Calculated properties

According to DFT-LDA, Cs2PdH6 (Fm-3m) has a static dielectric constant of 5.7.

According to r²SCAN+D3(BJ), T-NbO4Y (+0.75% [001] uniaxial strain) has a static dielectric constant of 18.8.

At the r²SCAN level, AlAsSZn (R3m, No. 160) (+3% (10-10) biaxial strain, out-of-plane dimension fixed) shows a static dielectric constant of 10.7.

At the r²SCAN level, KPtO6I (P312) (+1.5% biaxial strain in the (11-20) plane) shows a static dielectric constant of 7.0.

According to GGA-PBEsol, Cs3FO4S (P-43m, No. 215) has a static dielectric constant of 7.5.

According to GGA-PBEsol, CaF6Ni (R-3, No. 148) (+4.5% [1-100] uniaxial strain) has a static dielectric constant of 6.1.

At the GGA-PBEsol level, AlInMgS2Se2 (C2, No. 5) shows a static dielectric constant of 8.7.

According to r²SCAN, I6InNa2Y (R3, No. 146) has a static dielectric constant of 10.0.

According to GGA-PBEsol, In2SSe2 (Imm2) (remark: doubtful) has a static dielectric constant of 13.1.

According to r²SCAN, ZnO2 (Pa-3) has a static dielectric constant of 9.9.

According to GGA-PBEsol, C4HfSi3 (Amm2, No. 38) has a static dielectric constant of 14.1.

According to GGA-PBEsol, Rb2AgIrCl6 (P-3m1) has a static dielectric constant of 6.9.

At the GGA-PBEsol level, ZrGeO4 (I-4m2) shows a static dielectric constant of 13.2.

According to GGA-PBEsol, Mg2NbO6Sc (C2/m, No. 12) has a static dielectric constant of 158.7.

At the r²SCAN level, Cs2F4O2Os (C2/m, No. 12) shows a static dielectric constant of 7.3.

According to GGA-PBEsol, CsLiO4Os (I-4, No. 82) (remark: doubtful) has a static dielectric constant of 5.6.

According to r²SCAN, BeZn2SeTeS (Cm) has a static dielectric constant of 9.5.

According to r²SCAN, In2TaNbO8 (P2) has a static dielectric constant of 18.3.

At the r²SCAN level, LiRbS2Zn (C2/c, No. 15) (+4.5% (100) biaxial strain) shows a static dielectric constant of 10.1.

At the r²SCAN level, SSe2Sr3 (P-3m1, No. 164) (pressurized to 1 GPa) shows a static dielectric constant of 10.2.

According to r²SCAN, BaCaSn3O8 (Cm) has a static dielectric constant of 9.7.

According to r²SCAN+D3(BJ)-ATM, Po2Rb3TaTe2 (Fmm2, No. 42) has a static dielectric constant of 7.8.

At the GGA-PBEsol level, BaN2Zr (P4/nmm, No. 129) (remark: doubtful) shows a static dielectric constant of 35.9.

According to GGA-PBEsol, Ca2O7Sb2 (P-1, No. 2) has a static dielectric constant of 10.3.

According to r²SCAN, CsS2Sc (P63/mmc, No. 194) (pressurized to 6 GPa) has a static dielectric constant of 11.9.

At the GGA-PBEsol level, AsLaO3 (R3m, No. 160) shows a static dielectric constant of 8.4.

At the r²SCAN level, CaO6PbSe (P312, No. 149) shows a static dielectric constant of 12.4.

According to GGA-PBEsol, Al2SrTe4 (I422, No. 97) (-0.75% (001) biaxial strain) has a static dielectric constant of 12.5.

At the GGA-PBEsol level, AlB2GaN4 (Pm, No. 6) shows a static dielectric constant of 10.4.

At the GGA-PBEsol level, KNaSnPbBr6 (R3) shows a static dielectric constant of 22.8.

At the r²SCAN+D3(BJ)-ATM level, Cs6OPo2 (P-3m1, No. 164) shows a static dielectric constant of 9.9.

At the r²SCAN level, Br2Cl3Cs2IS (Fmm2, No. 42) shows a static dielectric constant of 9.3.